Computed values

* MgCdSSe (P4/mmm): PET-MAD-S 1.6 (machine-learned potential) (remark: without LO-TO splitting) highest optical phonon frequency at Γ 236 1/cm
* HgCuAgGeS$_{4}$ (No. 82): HSE volume 21.7 Å³ per atom
* NiAs-type NbS, +1% uniaxial strain parallel to [1$\bar{1}$00]: LDA average DOS within approximately ±0.2 eV of the Fermi level 0.630 states/eV per atom, ⟨v$_{F}$⟩ 5.286 10⁵ m/s, E(ε) − E(0) 0.871 meV/atom, applied uniaxial stress (σ > 0 for tension) 1.892 GPa
* Ca$_{4}$CsAs$_{3}$ (No. 123): GGA-PBEsol E$_{form}$ -0.91 eV atom⁻¹
* TaLaMg$_{2}$O$_{6}$ (No. 14): MACE-MPA-0+D3(BJ) (machine-learned potential) volume 12.4 Å³ per atom
* CdMg$_{2}$CaO$_{4}$ (No. 65): r²SCAN+D3(BJ)-ATM volume 11.6 Å³ per atom
* Cs2CdCl2Br2 (I4/mmm): r²SCAN+D3(BJ)-ATM lowest zone-center optical phonon frequency (negative if imaginary) 40.52 1/cm, direction-averaged optical dielectric constant 2.938, long-wavelength index of refraction (isotropic average) 1.714, birefringence n$_{∥}$ − n$_{⊥}$ relative to the optic axis 0.005
* PbFCl-type LaSF: LDA (VWN) calculated band-gap energy 1.34 eV [lab value: optical gap = 3.0 eV (tetragonal, PbFCl type, diffuse reflectance)]
* LaAs$_{2}$ (No. 11): GGA-PBEsol E$_{form}$ -1.02 eV atom⁻¹
* InZnZrHf (No. 139), at p = 15 GPa: r²SCAN relative volume change -10.55 %
* TaNbMo2 (Fm-3m): LDA (remark: doubtful) average DOS within approximately ±0.2 eV of the Fermi level 0.601 states/eV per atom
* AgBa$_{2}$NaBr$_{6}$ (No. 146): SevenNet-0 (machine-learned potential) volume 37.0 Å³ per atom
* Pt$_{2}$B (No. 225): MS-B86bl average DOS within approximately ±0.2 eV of the Fermi level 0.231 states/eV per atom, ⟨v$_{F}$⟩ 11.98 10⁵ m/s, energy relative to the Pnnm phase -35.95 meV/atom
* CdMg$_{3}$O$_{4}$ (No. 47), -0.75% uniaxial strain parallel to [100]: r²SCAN longest Mg–neighbour distance in the first coordination sphere 2.218 Å, avg. transverse strain ε$_{T}$ 0.165 %
* Ca$_{3}$LiTlO$_{4}$ (No. 8): GGA-PBEsol volume 16.0 Å³ per atom
* Ca$_{3}$BaSi$_{8}$ (No. 155): TASK calculated band-gap energy 0.00 eV
* BeCd$_{2}$SeTe$_{2}$ (No. 156): WC (remark: doubtful: it includes the strain energy of another functional's geometry) E$_{form}$ -0.41 eV atom⁻¹
* In3AlO6 (R3): r²SCAN calculated band-gap energy 2.44 eV
* CdHg3STe3 (Amm2): GAM E$_{form}$ -0.11 eV atom⁻¹
* GaAuYMg (No. 216), uniaxial strain ∥ [110]: +2%, transverse dimensions constant: r²SCAN+SOC (remark: doubtful) average DOS within approximately ±0.2 eV of the Fermi level 0.325 states/eV per atom
* CaGaN (P4/nmm): PET-OMAD-S (machine-learned potential) E$_{form}$ -0.81 eV atom⁻¹
* Sn$_{5}$Si$_{3}$ (No. 215): r²SCAN volume 29.1 Å³ per atom
* ZnCd3Se4 (P-43m): GGA-PBEsol volume 26.6 Å³ per atom
* La$_{2}$GeMoO$_{8}$ (No. 82), +0.8% equibiaxial strain in (001): r²SCAN E(ε) − E(0) 1.241 meV/atom, half-trace of the in-plane stress tensor (compression negative) 1.805 GPa